Calculated properties

ordered Cd0.5Hg0.5S0.75Se0.25 [Amm2, No. 38] / Stillinger-Weber (force field) / shear modulus (VRH average): 30.12 GPa / Hill-averaged Young's modulus: 77.67 GPa / νH: 0.289 / polycrystalline longitudinal elastic wave velocity vl: 3.961 km/s / shear sound speed (polycrystalline): 2.157 km/s / Debye characteristic temperature from elastic data: 242.8 K